crystal  symmetry  system  method  remark  E_vac − E_VBM [eV]  measured
GaTe  R3m  sheet, 4 layers  PBE+D3(BJ)  doubtful  4.6  GaTe (C2/m): ionisation energy 4.95 eV
TiMoTe2Se2  -  sheet  DFT-HSE06  -  5.4  -
rocksalt PbSe(001) surface  -  15.3-Å-thick slab  HSE06@PBE  -  4.6  -
KMgSb  P63mc  (10-10) surface, 8.3 Å film  PBE0@PBE  -  3.3  -
ordered Ge0.5Si0.5O2(010) surface  Pc  5.1-Å-thick slab  PBE0@PBE  -  10.1  -
rock-salt PbTe  Fm-3m  (001) surface, 12.9 Å film  DFT (LDA)  -  4.8  PbTe (Fm-3m): ionisation energy 5 eV (photoemission threshold)
SiGe3  P3m1  (11-20) surface, 4.0 Å film, hydrogen-capped  DFT-PBEsol  -  5.4  -
PbCa2O4(010) surface  Pbam  9.7-Å-thick slab  DFT-PBEsol  -  5.2  -